crystal, symmetry, system, theory, 50% thermal conductivity accumulation frequency [1/cm], 90% thermal conductivity accumulation frequency [1/cm]
HfFeRuGe, F-43m, absolute temperature 300 K, r2SCAN, 90, 199
SrCrVO5, C2/c, absolute temperature 300 K, r2SCAN+U, 70, 280
Ca2TaWN5, Cmc21, absolute temperature 300 K, r2SCAN, 72, 205
Ca2Si5N8, Cc, at 600 K, r2SCAN, 86, 568
CsSc5S8, C2/m, absolute temperature 600 K, r2SCAN, 84, 212
CdAs2O6, P-31m, absolute temperature 600 K, r2SCAN, 100, 393
olivine Co2SiO4, -, absolute temperature 600 K, r2SCAN+U, 77, 221
Mn2AlCr3Se8, R-3m, absolute temperature 300 K, r2SCAN, 48, 111
Al2TeSe2, I41md, absolute temperature 600 K, r2SCAN+rVV10, 25, 110
ZnSeO4, Cmcm, at 600 K, r2SCAN, 67, 237
Na2FeF5, C2/c, absolute temperature 300 K, r2SCAN+U, 47, 263
ErVO4, I41/a, absolute temperature 600 K, r2SCAN, 65, 299